compound  theory  Gd-projected ⟨ωph⟩ [1/cm]  Mo-projected ⟨ωph⟩ [1/cm]  O-projected ⟨ωph⟩ [1/cm]
beta′-gadolinium molybdate  DFT (r2SCAN)  130  302  424